Calculations on As1 F1 Ir1 La1 (P4/nmm) with r²SCAN yield a nearest neighbours (Ir–As) of 2.49 Å and a nearest neighbours (La–F) of 2.60 Å.
Calculations on RbAuHfTe3 (P21/m) with r²SCAN+rVV10 yield a nearest neighbours (Au–Te) of 2.72 Å, a nearest neighbours (Hf–Te) of 2.81 Å and a nearest neighbours (Rb–Te) of 3.59 Å.
Calculations on HfFeGe (P4/nmm) with r²SCAN yield a nearest neighbours (Fe–Ge) of 2.52 Å and a nearest neighbours (Hf–Ge) of 2.73 Å.
With r²SCAN, we obtain for La2 Pd1 Rh1 Zn1 (P2_1/m) a nearest neighbours (Rh–Zn) of 2.58 Å, a nearest neighbours (Pd–Zn) of 2.71 Å and a nearest neighbours (La–Rh) of 2.82 Å.